Calculated properties

Q: What does rev-vdW-DF2 give for Hdmap adsorbed on Cu(111) (Hdmap: 1-dimethylamino-2-propanol)?
A: The zero-point energy change on adsorption is 0 eV, the net Bader charge on the adsorbate is 0.04 e, the work function change on adsorption (one adsorbate per 0.9 nm²) is -0.93 eV and the highest harmonic wavenumber of the adsorbate is 3653 cm-1.